formula; system; theory; remark; energy change on moving Ce from the film's middle to the site, negative if favorable [eV per Ce]
M-phase (P21/c) ZrO2 (-111) film with 6 layers of metal ions and vacuum on both sides; bare surfaces, 1 Ce at Zr sites per 44 Å² cell, dopants in the cation layer just below the surface; LDA on r2SCAN+rVV10 geometries; the same calculation in r2SCAN+rVV10 missed its lab check; -0.040